DFT results

Q: What does DFT-HSE06 give for Pt4NiCu4 in I4/mmm?
A: The density of states within about 0.2 eV of the Fermi level is 0.410 states/eV per atom.